Calculated properties

At the r2SCAN with HSE06 band edges level, a v(Zr) center in Ca2Zr3O8 (#12) (Wyckoff site 2a, x = 0, y = 0, z = 0) shows a zero phonon line (electron capture at charge -3) of 3.01 eV, a relaxation energy (electron capture at charge -3) of 1.35 eV, a mean phonon energy (electron capture at charge -3) of 51 meV, a lower bound on the Huang Rhys factor (electron capture at charge -3) of 26.3, a classical barrier to nonradiative capture (electron capture at charge -3) of 0.51 eV and an emission peak if radiative (electron capture at charge -3) of 1.66 eV.
At the r²SCAN level, the Ca3Zn2Al4(20-1) surface (#12) (top layer half a layer of Ca, then Zn) shows a tensile surface stress averaged over directions of 1.1 N/m.
At the r²SCAN level, the TmCuSn(21-30) surface (#194) (top layer Cu (out of CuSn), then Sn (out of CuSn) and 2 Tm) shows a work function of 4.12 eV.
According to HSE, Ga on Al's site next to N on O's site in α-Al2O3 (R-3c) (remark: Ga_Al–N_O(+4) may not be converged; N_O(+4) may not be converged) has a binding energy (positive if they attract) (Fermi level at the valence band's top) of 0.13 eV.
At the r2SCAN+rVV10 with HSE06 band edges level, a v(Ge) center in GeAsS (#52) (Wyckoff position 4c at (0.25, 0, 0.24), growth conditions giving the defect its lowest formation energy) (remark: further charges may be stable) shows a formation energy with Fermi level in mid gap of 2.14 eV.
According to r2SCAN with HSE06 band edges, a Li(Sr) center in SrAgP (#194) (under the most favorable growth conditions for the defect) has a formation energy with Fermi level at valence band top (charge 0) of 0.62 eV and a formation energy with Fermi level at valence band top (charge -1) of 0.63 eV.
According to DD-RSH-CAM, interstitial H in Lu(SeO3)F (P21/m) has a transition level above valence band (+1/0) of 4.17 eV, a transition level below conduction band (+1/0) of 3.31 eV, a transition level above valence band (0/-1) of 4.56 eV and a transition level below conduction band (0/-1) of 2.93 eV.
According to r2SCAN+U, a random alloy of GdTi0.75Cr0.25O3 (#62) has a mean sizes of spin moments in atomic spheres (Gd) of 6.83 μB, a mean sizes of spin moments in atomic spheres (Ti) of 0.66 μB and a mean sizes of spin moments in atomic spheres (Cr) of 2.44 μB.